Simulation summary

| crystal | system | theory | remark | result |
|---|---|---|---|---|
| amorphous Ga-Zn oxide (Ga:Zn = 1:5) | Zn atom (bonded to 4 O; 3.30 Å from the defect) at an O vacancy with one H 2.6 Å away (charge -1; as H on metal; the missing O was bonded to 1 Ga and 2 Zn; the metals nearest to the vacant site are Zn at 1.4 Å, Zn at 1.5 Å, Zn at 1.8 Å, Ga at 2.5 Å and Zn at 2.9 Å) | r²SCAN | such values missed their lab check; a learned potential made the glass; it may ionize in a larger cell; metals trap two of the electrons, and in HSE06 such forms are almost never as stable as charge +1 | ⁶⁷Zn C_Q -24.1 MHz; quadrupolar asymmetry parameter η_Q 0.56 |
| amorphous In-Zn oxide (In:Zn = 1:5) | Zn atom (bonded to 4 O; to 5 O without the defect; 3.90 Å from the defect) at interstitial H (charge -1; as H on metal; nearest metals Zn at 1.7 Å, Zn at 1.7 Å, Zn at 2.6 Å, In at 2.6 Å and In at 3.3 Å) | HSE06 on r2SCAN geometries | such values missed their lab check; a learned potential made the glass; usually not the lowest form at this charge | ⁶⁷Zn C_Q -15.0 MHz |
| Ga-Zn-O in the amorphous phase (Ga:Zn at. ratio 1:2) | Zn atom (bonded to 5 O; 3.58 Å from the defect) at an O vacancy holding one H (charge +1; as H on metal; the missing O was bonded to 1 Ga and 3 Zn; nearest metals Ga at 1.8 Å, Zn at 2.3 Å, Zn at 2.4 Å, Zn at 2.5 Å and Zn at 3.6 Å) | LAK on r2SCAN geometries | such values missed their lab check; a learned potential made the glass | ⁶⁷Zn C_Q 13.8 MHz |
| amorphous In-Zn oxide (In:Zn = 1:2) | Zn atom (bonded to 5 O at 2.03 to 2.25 Å), defect-free, quenched sample 4 | LAK on r2SCAN geometries | such values missed their lab check; a learned potential made the glass | ⁶⁷Zn C_Q -12.9 MHz |